Simulation summary

Task: estimate the r2SCAN+rVV10 result for C18H48GeSi4 (#146).
Answer: mn* parallel to the (001) plane 0.83 m_e and me* along c 1.3 m_e

Q: What does r2SCAN+rVV10 give for HfHTeCl (#160)?
A: The mn* parallel to the (001) plane is 0.86 m_e and the me* along c is 0.58 m_e.

Task: estimate the DFT (r2SCAN) result for AgRhS2 (#166).
Answer: mn* parallel to the (001) plane 0.34 m_e and me* along c 0.28 m_e

Q: What does DFT (r2SCAN) give for Ba4Ru3TaO12 (#166)?
A: The mn* parallel to the (001) plane is 4.5 m_e.

Task: estimate the r2SCAN+U result for UGeCl6 (#148).
Answer: mn* parallel to the (001) plane 4.1 m_e and me* along c 3.5 m_e

Task: estimate the r2SCAN+rVV10 result for Ra2PoBr2 (#164).
Answer: mn* parallel to the (001) plane 0.24 m_e and me* along c 0.26 m_e

Q: What does r2SCAN+rVV10 give for Tl4Sc3NpSe8 (R-3m)?
A: The mn* parallel to the (001) plane is 0.76 m_e and the me* along c is 2.5 m_e.

Task: estimate the DFT (r2SCAN) result for CsKNaF3 (#11).
Answer: me* (6° from c*) 0.47 m_e, effective mass of electrons at an angle of 6° to the crystallographic a axis 0.53 m_e and effective electron mass in the b direction 0.56 m_e